Simulation summary

silver-containing Σ = 3 (111)[11̄0] symmetrical tilt (coherent twin) boundary in face-centred cubic Cu, sitting substitutionally on Cu positions, solute excess counted as 3.01 solute atoms per nm²; r2SCAN (remark: the solute's site lies off the boundary plane); min. Ag-Cu interatomic distance, d_min: 2.53 Å; Bader charge q_B of the Ag impurity: -0.18 e; change in grain boundary normal expansion with respect to the clean boundary: 0.11 Å